Calculated properties

| Crystal | Space group | System | Functional | Remark | Result |
|---|---|---|---|---|---|
| Lu3CuO6 | P-1 | uniaxially strained by +2% along [100] | DFT (PBEsol) | - | E_strained − E_unstrained 2.454 meV/atom; applied uniaxial stress (σ > 0 for tension) 3.224 GPa |
| scheelite-type ScVO4 | I41/a | (110) in-plane biaxial strain of +1% | PET-OMAD-S (machine-learned potential) | - | E_strained − E_unstrained 0.931 meV/atom; average in-plane normal stress (+ tensile, − compressive) 1.451 GPa |
| CaC2N2Se2 | C2/c | uniaxially strained by +2.4% along [010] | DFT (PBEsol) | - | E_strained − E_unstrained 1.033 meV/atom; applied uniaxial stress (σ > 0 for tension) 0.759 GPa |
| Ga2AlAs3 | I-4m2 | (001) in-plane biaxial strain of +1% | DFT (PBEsol) | - | E_strained − E_unstrained 1.449 meV/atom; average in-plane normal stress (+ tensile, − compressive) 1.077 GPa |
| SrSi2-type BaSi2 | - | (001) in-plane biaxial strain of +2.4% | DFT (PBEsol) | - | E_strained − E_unstrained 7.916 meV/atom; average in-plane normal stress (+ tensile, − compressive) 2.138 GPa |
| ordered LiMg0.5Zn0.5N | R3m | +4.5% [11-20]/[1-100] shear strain | rMS-RPBEl | - | E_strained − E_unstrained 5.422 meV/atom; shear stress σ_s 3.704 GPa |
| AgAlSe2 | P3m1 | (0001) in-plane biaxial strain of -1% | DFT (LDA) | - | E_strained − E_unstrained 1.722 meV/atom; average in-plane normal stress (+ tensile, − compressive) -1.328 GPa |
| ordered In0.6Al0.4P0.2Sb0.8 | R3m | (0001) in-plane biaxial strain of +2% | optB88-vdW | - | E_strained − E_unstrained 7.365 meV/atom; average in-plane normal stress (+ tensile, − compressive) 1.766 GPa |
| Co4CuAgAl2 | Cmmm | (001) plane strained biaxially by +4.5%, remaining dimensions unchanged | EAM (force field) | - | E_strained − E_unstrained 45.88 meV/atom; average in-plane normal stress (+ tensile, − compressive) 11.58 GPa |
| Al2PBi | I-42d | uniaxially strained by -3% along [001] | DFT (PBEsol) | - | E_strained − E_unstrained 3.819 meV/atom; applied uniaxial stress (σ > 0 for tension) -1.533 GPa |
| ordered MgSn0.5Ge0.5N2 | Pmn21 | uniaxially strained by -1.5% along [100] | DFT (LDA) | - | E_strained − E_unstrained 2.279 meV/atom; applied uniaxial stress (σ > 0 for tension) -4.010 GPa |
| ordered Mg0.5Zn0.5Te | Pmc21 | (100) in-plane biaxial strain of -2.4% | CHGNet 0.3.0 (machine-learned potential) | - | E_strained − E_unstrained 4.319 meV/atom; average in-plane normal stress (+ tensile, − compressive) -0.814 GPa |
| MgHfN2 | R-3m | uniaxially strained by -0.5% along [0001] | PET-OMAD-S (machine-learned potential) | - | E_strained − E_unstrained 0.303 meV/atom; applied uniaxial stress (σ > 0 for tension) -1.764 GPa |
| ordered In0.75Ga0.25Te0.5Se0.25S0.25 | Cm | +2.25% [001]/[010] shear strain | r2SCAN+rVV10 | - | E_strained − E_unstrained 1.160 meV/atom; shear stress σ_s 0.527 GPa |
| ordered In0.6Al0.4P0.6As0.4 | Imm2 | (001) in-plane biaxial strain of +1% | WC | - | E_strained − E_unstrained 1.408 meV/atom; average in-plane normal stress (+ tensile, − compressive) 0.898 GPa |
| BaSr5Si2O10 | Fmm2 | -2.4% biaxial strain in the (001) plane | DFT (r2SCAN) | - | E_strained − E_unstrained 9.359 meV/atom; average in-plane normal stress (+ tensile, − compressive) -4.358 GPa |
| Mg6TiO8 | Fm-3m | uniaxially strained by +0.75% along [001] | MS1 | - | E_strained − E_unstrained 0.307 meV/atom; applied uniaxial stress (σ > 0 for tension) 1.465 GPa |
| Cs2ZrCl6 | P-3m1 | +1.5% strain along the [1-100] axis, no transverse cell relaxation | DFT (PBEsol) | - | E_strained − E_unstrained 0.575 meV/atom; applied uniaxial stress (σ > 0 for tension) 0.396 GPa |
| MgPt5 | Cmmm | uniaxially strained by +0.75% along [100] | EAM (force field) | - | E_strained − E_unstrained 0.269 meV/atom; applied uniaxial stress (σ > 0 for tension) 0.742 GPa |
| ordered Ge0.25Si0.75 | P-4m2 | (001) in-plane biaxial strain of +0.75% | DFT (PBEsol) | - | E_strained − E_unstrained 1.109 meV/atom; average in-plane normal stress (+ tensile, − compressive) 1.178 GPa |
| BeO | P42/mnm | uniaxially strained by +0.5% along [001] | PET-MAD-S 1.6 (machine-learned potential) | - | E_strained − E_unstrained 0.217 meV/atom; applied uniaxial stress (σ > 0 for tension) 2.030 GPa |
| In4N2PSb | P3m1 | (0001) plane strained biaxially by -3%, remaining dimensions unchanged | CHGNet 0.3.0 (machine-learned potential) | doubtful: it relaxed to a cell whose proportions differ from the given one's by over 8% | E_strained − E_unstrained 13.14 meV/atom; average in-plane normal stress (+ tensile, − compressive) -3.358 GPa |
| Li3TaSe2Te2 | Cmm2 | uniaxially strained by +1.5% along [010] | r2SCAN+D3(BJ) | - | E_strained − E_unstrained 0.292 meV/atom; applied uniaxial stress (σ > 0 for tension) 0.197 GPa |
| ordered Cd0.625Hg0.375S | P3m1 | (0001) plane strained biaxially by -3%, remaining dimensions unchanged | r2SCAN+D3(BJ)-ATM+SOC | - | E_strained − E_unstrained 20.86 meV/atom; average in-plane normal stress (+ tensile, − compressive) -4.672 GPa |
| Al3P2Sb | I-4m2 | -1% biaxial strain in the (001) plane | DFT (r2SCAN) | - | E_strained − E_unstrained 1.769 meV/atom; average in-plane normal stress (+ tensile, − compressive) -1.233 GPa |
| α-PbO | P4/nmm | (110) in-plane biaxial strain of +1.5% | optB88-vdW | - | E_strained − E_unstrained 1.869 meV/atom; average in-plane normal stress (+ tensile, − compressive) 1.189 GPa |
| CdIn2GeSbAs3 | Cm | uniaxially strained by +1.5% along [010] | DFT (PBEsol) | - | E_strained − E_unstrained 1.275 meV/atom; applied uniaxial stress (σ > 0 for tension) 0.964 GPa |
| Heusler LuPd2Sn | - | +1.5% [001]/[110] shear strain | MACE-MPA-0 (machine-learned potential) | - | E_strained − E_unstrained 0.648 meV/atom; shear stress σ_s 0.740 GPa |
| PdNi2Al | P4/mmm | -1.5% uniaxial strain along [001], other dimensions held | PET-OMat-S (machine-learned potential) | - | E_strained − E_unstrained 2.091 meV/atom; applied uniaxial stress (σ > 0 for tension) -3.666 GPa |
| 1T-SnSe2 | P-3m1 | uniaxially strained by +3% along [11-20] | r2SCAN+rVV10 | - | E_strained − E_unstrained 6.703 meV/atom; applied uniaxial stress (σ > 0 for tension) 2.647 GPa |
| CsK4CuO2Se | P4/mmm | +1.5% uniaxial strain along [001] | DFT (PBEsol) | - | E_strained − E_unstrained 1.018 meV/atom; applied uniaxial stress (σ > 0 for tension) 0.743 GPa |
| PtSeSO8 | Cm | -1.6% biaxial strain in the (010) plane | rev-vdW-DF2 | - | E_strained − E_unstrained 1.336 meV/atom; average in-plane normal stress (+ tensile, − compressive) -0.906 GPa |